At the DFT-r2SCAN level, the (100) surface of Zr3Ga2 in P4/mbm (10.9 Å film) (remark: doubtful: it includes the strain energy of another functional's geometry) shows a surface energy per unit area of 2.1 J m-2.
According to vdW-DF2, LiPS3(110) in C2/m (5.6 Å thick layer) (remark: doubtful: it includes the strain energy of another functional's geometry) has a surface energy per unit area of 0.2 J m-2.
According to DFT (LDA), the (100) surface of Al3P2As in Imm2 (5.8 Å film) has a surface energy per unit area of 1.1 J m-2.
At the DFT-PBEsol level, ordered PtGe0.5Si0.5(010) in P2_1/m (7.3 Å thick layer) shows a surface energy per unit area of 1.5 J m-2.
According to vdW-DF, the (11-20) surface of HfZr3N4 in P-6m2 (7.9 Å film) (remark: doubtful: it includes the strain energy of another functional's geometry) has a surface energy per unit area of 2.6 J m-2.
At the BLYP level, beta-copper(I) gallium oxide(100) (13.3 Å thick layer) (remark: doubtful: it includes the strain energy of another functional's geometry) shows a surface energy per unit area of 0.7 J m-2.
According to MS2, ordered Sn0.5Si0.5O2(010) in Cmmm (12.9 Å thick layer) (remark: doubtful: it includes the strain energy of another functional's geometry) has a surface energy per unit area of 1.4 J m-2.
According to SCAN, rutile germanium oxide(001) (8.7 Å thick layer) (remark: doubtful: it includes the strain energy of another functional's geometry) has a surface energy per unit area of 2.4 J m-2.
At the PW91 level, bismuth oxyselenide(101) in I4/mmm (3.7 Å thick layer) (remark: doubtful: it includes the strain energy of another functional's geometry) shows a surface energy per unit area of 0.5 J m-2.
According to EAM (force field), Fe3Co2Pt(100) in P2/m (6.3 Å thick layer) has a surface energy per unit area of 2.3 J m-2.
According to optB88-vdW, CoPtNi(010) in Imm2 (8.9 Å thick layer) (remark: doubtful: it includes the strain energy of another functional's geometry) has a surface energy per unit area of 2.5 J m-2.
At the DFT-PBEsol level, TaWMo2Si8(010) in Cmm2 (11.8 Å thick layer) shows a surface energy per unit area of 2.5 J m-2.
At the PBE+D3(BJ) level, ordered Sb2Se1.5Te1.5(010) in C2/m (4.2 Å thick layer) (remark: doubtful: it includes the strain energy of another functional's geometry) shows a surface energy per unit area of 0.4 J m-2.
At the DFT-PBE level, the (11-20) surface of NiCuAl in P3m1 (5.3 Å film) (remark: doubtful: it includes the strain energy of another functional's geometry) shows a surface energy per unit area of 1.8 J m-2.
Experiment gives the (110) surface of ZnTe (F-43m) a surface energy of 0.56 J/m² ((110) face, fracture energy, fracture experiments). At the DFT-PBE level, zinc telluride(110) in F-43m (13.1 Å thick layer) shows a surface energy per unit area of 0.2 J m-2.
According to PET-MAD-S 1.6 (machine-learned potential), Th2Ga(101) in I4/mcm (9.1 Å thick layer) has a surface energy per unit area of 1.3 J m-2.
At the DFT (LDA) level, calcium boride(110) in Pm-3m (8.8 Å thick layer) (remark: doubtful: it includes the strain energy of another functional's geometry) shows a surface energy per unit area of 3.2 J m-2.
Experimentally, Ag (Fm-3m) has a mean surface energy of 1.12 J/m² (polycrystal). At the SCC-DFTB (tight binding) level, hcp metallic silver(0001) (19.1 Å thick layer) shows a surface energy per unit area of 1.1 J m-2.
According to PET-OMat-S (machine-learned potential), FeCo2(11-20) in P-3m1 (6.2 Å thick layer) has a surface energy per unit area of 2.5 J m-2.
According to optB88-vdW, LaIrGe3(100) in I4mm (8.8 Å thick layer) (remark: doubtful: it includes the strain energy of another functional's geometry) has a surface energy per unit area of 1.0 J m-2.
According to DFT (LDA), ordered MgSe0.25Te0.75(010) in Cm (9.0 Å thick layer) (remark: doubtful: it includes the strain energy of another functional's geometry) has a surface energy per unit area of 0.4 J m-2.
At the DFT-r2SCAN level, In3Ga2As3Sb2(11-20) in R3m (4.3 Å thick layer) shows a surface energy per unit area of 0.4 J m-2.
According to PET-OMat-S+D3(BJ) (machine-learned potential), GaAl2N3(11-20) in P3m1 (4.7 Å thick layer) has a surface energy per unit area of 2.6 J m-2.
At the DFT-PBE level, VTaC2(110) in P4/mmm (10.8 Å thick layer) shows a surface energy per unit area of 1.4 J m-2.
At the DFT (LDA) level, the (100) surface of Mg3ZnO4 in I4/mmm (8.5 Å film) (remark: doubtful: it includes the strain energy of another functional's geometry) shows a surface energy per unit area of 1.3 J m-2.
According to MACE-MPA-0 (machine-learned potential), fct CoPt(101) (10.9 Å thick layer) has a surface energy per unit area of 1.8 J m-2.
At the DFT-PBEsol level, niobium hemicarbide(10-10) in P-3m1 (5.4 Å thick layer) shows a surface energy per unit area of 3.3 J m-2.
According to PET-OMat-S (machine-learned potential), the (11-20) surface of CoAg in P-6m2 (5.3 Å film) has a surface energy per unit area of 1.0 J m-2.
At the PBE+D3 level, CdIn(110) in P4/nmm (4.5 Å thick layer) (remark: doubtful: it includes the strain energy of another functional's geometry) shows a surface energy per unit area of 0.6 J m-2.
According to DFT-PBEsol, the (10-10) surface of WN in P63mc (5.0 Å film) has a surface energy per unit area of 1.4 J m-2.
At the vdW-DF-cx level, PtSiS(001) in P2_13 (5.8 Å thick layer) (remark: doubtful: it includes the strain energy of another functional's geometry) shows a surface energy per unit area of 0.7 J m-2.
At the DFT-PBEsol level, ordered In0.5Al0.5N(11-20) in P3m1 (6.6 Å thick layer) shows a surface energy per unit area of 1.5 J m-2.